DFT results

At the RPBE level, C incorporated on the N sublattice (C(N)) (next to 3 Ti and 3 V) in N3 Ti1 V1 Zr1 (No. 156) (site fraction 1/12) shows a mean density of states in a window of roughly ±0.4 eV centred on EF of 0.452 states/eV per atom. At the PBEsol level, C1 Hf2 N4 Nb1 Ta2 (No. 8) shows a mean density of states in a window of roughly ±0.4 eV centred on EF of 0.332 states/eV per atom. According to r2SCAN+rVV10, N incorporated on the C sublattice (N(C)) (site 2 of 6) in Al2 C6 Ta7 Ti1 (No. 156) (dopant: N, 16.7%) has a mean density of states in a window of roughly ±0.4 eV centred on EF of 0.346 states/eV per atom. According to LDA, Co incorporated on the Ti sublattice (Co(Ti)) in O3-NaTiO2 (No. 166) (site fraction 1/7) has a mean density of states in a window of roughly ±0.4 eV centred on EF of 0.388 states/eV per atom.